Calculated properties

CaLa2ScBi4 (#10)
functional: r2SCAN+rVV10
barycentre of the filled part of the Bi 6s band referenced to the Fermi energy: -9.97 eV
number of electrons in occupied 6p states per Bi atom: 4.0
barycentre of the filled part of the Bi 6p band referenced to the Fermi energy: -1.41 eV